[PBEsol on HSE06 geometries] Si, pair made of Al at a substitutional site and the vacancy, charge 0, spin 1/2, about C2h symmetry, nucleus: Si with 4 Si at 2.34 to 2.36 Å, 2.36 Å from the atom with the most spin, mean of 4 alike (remark: sensitive to the k-mesh; the isotropic part lacks core polarization): isotropic ²⁹Si hyperfine parameter A_iso = -5.17 MHz, ²⁹Si anisotropic hyperfine parameter b (with A∥ = a + 2b) = -2.16 MHz